tetragonal MnAl2 in P4/mmm, No. 123, lattice fixed to that of MnGa2 by r²SCAN => B0 89 GPa